DFT results

Within PET-OMat-S (machine-learned potential), stishovite (SiO2) (+3% [100] uniaxial strain) is found to have an energy relative to the unstrained structure of 7.312 meV atom⁻¹ and a uniaxial stress (tension positive) of 9.806 GPa. Within LDA (VWN), TaZn2 (space group Fd-3m) (+0.5% uniaxial strain along [111]) (remark: doubtful: it includes the strain energy of another functional's geometry) is found to have an energy relative to the unstrained structure of 2.860 meV atom⁻¹.